First-principles data

RPBE run on oxygen-containing 52.2° asymmetric Σ75 boundary with GB planes (3 -4 0) and (2 -11 10) in bcc molybdenum, lowest arrangement found, 2.69 solute atoms per nm² (remark: not checked against measurements; the solute changed the boundary's structure) finished: segregation energy from its most stable site in bulk Mo, mean per solute atom (negative if bound) = -2.58 eV